Simulation summary

A loss peak (mostly the O-H stretch of OH bonded to Si) in the infrared difference spectrum (after less before, reacting groups only, field normal to the surface, 20 cm-1 line width) of the step O-H* + SiMe3(OMe) → O-SiMe2(OMe)* + CH4 on amorphous SiO2 with 4.1 OH per nm² (1.5 nm² cell) was studied in r²SCAN+rVV10 (remark: such values missed their lab check in r2SCAN+rVV10; one small patch, and a learned potential made the glass; the product may have lower forms), where its band position (harmonic approximation) equals 3849 cm-1.